Within DFT-PBE, Ga substituting for Sn in ordered Sn0.75Si0.25C [P-43m] (1 of 12 replaced) is found to have a lattice constant a of 4.878 Å, an average distance from the dopant site to its 4 nearest neighbors of 2.086 Å and a relative variation of the volume per atom of -1.415 %.
Be2Cd2HgTe5 [R3m] was studied in DFT (LDA), where its lattice constant a equals 4.283 Å, its unit-cell edge length c equals 53.50 Å, its theoretical density equals 6.340 g/cc, its average nearest-neighbor distance equals 2.578 Å and its separation of the closest pair of atoms equals 2.386 Å.
Within DFT (LDA), Ba2SrTi3O9 [P4mm] is found to have a lattice constant a of 3.911 Å and a unit-cell edge length c of 11.78 Å.
Within DFT-PBEsol, O substituting for N in Sr2NCl [R-3m] (+1% (0001) epitaxial strain, dopant fraction 1/7) is found to have a lattice constant a of 3.892 Å, a unit-cell edge length c of 20.55 Å, an average distance from the dopant site to its 6 nearest neighbors of 2.639 Å and a relative variation of the volume per atom of -1.023 %.